Simulation summary

At the r²SCAN+rVV10 level, the etch step (*Ge)Ge(OH)3 + HCl(g) → *GeH + GeCl(OH)3(g) (HCl breaking the last Ge-Ge back bond) on Ge(111):H (1 H per top Ge) (A_cell = 1.25 nm²) (remark: its k-points omit Γ, so the gap may be too wide) shows a vacuum-aligned lowest unoccupied level of the product slab, free of gaseous products of -3.20 eV.